DFT results

With r2SCAN (VASP, relaxed), we obtain for Si migration along O-Si⁴⁺-O at a thick Si(001)/SiO2 interface under +0.7% strain (model A, around site 18, Si-O-Si angles 136° and 129°) an E_f (relative to the atom in c-Si) of 4.11 eV and an activation energy for migration of 1.13 eV.

With DFT (r2SCAN), we obtain for the Se_Si impurity at film site 2 in wide sample 3 of the Si/a-Ti0.50Si0.50 interface (local coordination 4 Ti + 2 Si) a change in volume relative to the undoped structure of 4.78 Å3, a residual energy (dopant removed) of 0.00013 eV and a magnitude of the volume change remaining once the dopant is removed of 0.59 Å3.

With LDA (CP2K, on a learned potential's structure), we obtain for the O-decorated Ru (10-11) grain boundary (interstitial site 2 + tight substitutional site) a RA product of 0.9039 fΩ m².

With PET-MAD (a learned potential), we obtain for Mo Σ7(123) GB + S_i (site 1) + C_i (site 3) + S_Mo (tight site) a ΔE_seg per defect of -1.73 eV and an excess volume ΔV/A of 1.58 Å.

With hybrid DFT (HSE06), we obtain for Cs hopping along Al(for Si⁴⁺)-O-Si⁴⁺ in amorphous SiO2, model A (across 1: Si-O-Si 119°) an E_f (relative to the atom in c-Si) of -11.3 eV and a reaction energy of the hop of -0.168 eV.

With LDA (CP2K, unrelaxed, basis: double-ζ polarised, transmission mesh ang: 100), we obtain for a Σ3(112) grain boundary in Mo with O in hole 2 a RA product of 1.137 fΩ m².

With r2SCAN (our DFT code), we obtain for oxygen chemisorbed on a one-atom-thick technetium overlayer on platinum on the (111) face of palladium at -2 percent strain an O chemisorption energy at 1/4 ML of -3.53 eV, an energy of adsorption of additional oxygen from 1/4 up to 1/2 monolayer coverage of -3.45 eV, a differential Ead of O (θ from 1/2 to 1 ML) of -3.06 eV and an O–surface stretching frequency at 1/4 ML of 512 cm⁻¹.

Calculations on Ga for Ge in plane 5 (site 8, with 1 Ge and 3 Si as neighbours) at a contact of amorphous Ti0.50(Si,Ge)0.50 on Si0.5Ge0.5, wide sample 3 with a tunnelling model on HSE06 + spin-orbit coupling yield a decimal logarithm of the specific contact resistivity in ohm cm² of -9.17.